DFT-PBEsol predicts that Hf4NiGe (I422) has a GH of 34.16 GPa, an aggregate Young's modulus Y (VRH) of 94.67 GPa, a C11 of 190.8 GPa, a C12 of 115.3 GPa, a C13 of 123.9 GPa and a C33 of 145.7 GPa.